{"formula": "GeSi6C", "sg": "P3m1, trigonal", "case": "(0001)-plane biaxial strain: +1%", "xc": "GFN1-xTB (tight binding)", "remark": "without LO-TO splitting", "highest optical phonon frequency at Γ [cm⁻¹]": 508}
{"formula": "Cd2Hg2SeTe3", "sg": "R3m, rhombohedral", "xc": "PBEsol", "remark": "without LO-TO splitting", "highest optical phonon frequency at Γ [cm⁻¹]": 177}
{"formula": "BSi2As", "sg": "I-42d, tetragonal", "case": "+1% equibiaxial strain in (100), other strain components zero", "xc": "HSE06", "remark": "without LO-TO splitting", "highest optical phonon frequency at Γ [cm⁻¹]": 752}
{"formula": "Co2TiSi2", "sg": "I4/mmm, tetragonal", "xc": "HSE06", "remark": "without LO-TO splitting", "highest optical phonon frequency at Γ [cm⁻¹]": 566}
{"formula": "NaCl-type InSe", "case": "uniaxially strained by +3% along [001]", "xc": "LDA", "remark": "without LO-TO splitting", "highest optical phonon frequency at Γ [cm⁻¹]": 119, "lab value": "unstrained InSe (γ (3R), R3m): highest zone-centre phonon = 225 cm⁻¹ (single crystal, A1 nonpolar mode, Raman scattering)"}
{"formula": "Ti3S2Se4", "sg": "P3m1, trigonal", "xc": "rVV10", "remark": "without LO-TO splitting", "highest optical phonon frequency at Γ [cm⁻¹]": 339}
{"formula": "Ba2HFCl2", "sg": "P-4m2", "xc": "PBEsol", "remark": "without LO-TO splitting", "highest optical phonon frequency at Γ [cm⁻¹]": 834}
{"formula": "CdZn3Te4", "sg": "P-4m2, tetragonal", "case": "(001)-plane biaxial strain: +1.6%", "xc": "PBEsol", "remark": "without LO-TO splitting", "highest optical phonon frequency at Γ [cm⁻¹]": 186}
{"formula": "tetrataenite (NiFe)", "case": "strained +1.2% in shear between [001] and [100]", "xc": "HSE06", "remark": "doubtful: it relaxed to a cell whose proportions differ from the given one's by over 8%; without LO-TO splitting", "highest optical phonon frequency at Γ [cm⁻¹]": 257}
{"formula": "Y2AgGe", "sg": "Amm2, orthorhombic", "xc": "PET-OMAD-S (machine-learned potential)", "remark": "without LO-TO splitting", "highest optical phonon frequency at Γ [cm⁻¹]": 189}
{"formula": "ZrAgAu", "sg": "I4mm, tetragonal", "xc": "HSE06", "remark": "without LO-TO splitting", "highest optical phonon frequency at Γ [cm⁻¹]": 195}
{"formula": "rutile-type RuO2", "xc": "HISS", "remark": "without LO-TO splitting", "highest optical phonon frequency at Γ [cm⁻¹]": 798, "lab value": "highest zone-centre phonon = 715 cm⁻¹ (rutile, B2g, highest of Raman-active modes only, Raman scattering)"}
{"formula": "Ba2MnTeO6", "sg": "Fm-3m, cubic", "case": "(001)-plane biaxial strain: -0.75%", "xc": "PBE0", "remark": "not the ground state; without LO-TO splitting", "highest optical phonon frequency at Γ [cm⁻¹]": 725}
{"formula": "Sc3InN4", "sg": "Pmmm, orthorhombic", "xc": "PET-OMat-S+D3(BJ) (machine-learned potential)", "remark": "without LO-TO splitting", "highest optical phonon frequency at Γ [cm⁻¹]": 595}
{"formula": "MgZnIn", "sg": "P-62m, hexagonal", "xc": "PET-OMAD-S (machine-learned potential)", "remark": "without LO-TO splitting", "highest optical phonon frequency at Γ [cm⁻¹]": 203}
{"formula": "Ta2TiSi2C5", "sg": "P3m1, trigonal", "case": "-4.5% equibiaxial strain in (11-20), other strain components zero", "xc": "PET-OMAD-S (machine-learned potential)", "remark": "without LO-TO splitting", "highest optical phonon frequency at Γ [cm⁻¹]": 895}
{"formula": "Mg2Y6Ga3Si", "sg": "I4mm, tetragonal", "case": "(001)-plane biaxial strain: -0.8%", "xc": "PBEsol", "remark": "without LO-TO splitting", "highest optical phonon frequency at Γ [cm⁻¹]": 238}
{"formula": "YbNi2Si2", "sg": "I4/mmm, tetragonal", "case": "(100)-plane biaxial strain: +1.5%", "xc": "MACE-MPA-0 (machine-learned potential)", "remark": "without LO-TO splitting", "highest optical phonon frequency at Γ [cm⁻¹]": 335}
{"formula": "FrLuTe2", "sg": "P63/mmc", "xc": "optB86b-vdW", "remark": "without LO-TO splitting", "highest optical phonon frequency at Γ [cm⁻¹]": 153}
{"formula": "IrC", "sg": "P63/mmc, hexagonal", "xc": "HSE06", "remark": "without LO-TO splitting", "highest optical phonon frequency at Γ [cm⁻¹]": 127}
{"formula": "Ag2SnTeO6", "sg": "R3", "xc": "r²SCAN", "remark": "without LO-TO splitting", "highest optical phonon frequency at Γ [cm⁻¹]": 646}
{"formula": "CdGeP2 chalcopyrite", "case": "(001)-plane biaxial strain: -0.5%", "xc": "PET-OMat-S (machine-learned potential)", "remark": "without LO-TO splitting", "highest optical phonon frequency at Γ [cm⁻¹]": 365}
{"formula": "Sr4PbSe5", "sg": "I4/m", "case": "on the lattice of Sr4PbS5", "xc": "PBEsol", "remark": "without LO-TO splitting", "highest optical phonon frequency at Γ [cm⁻¹]": 187}
{"formula": "CsIF6", "sg": "R-3, rhombohedral", "case": "(10-10)-plane biaxial strain: -1%", "xc": "PBEsol", "remark": "without LO-TO splitting", "highest optical phonon frequency at Γ [cm⁻¹]": 557}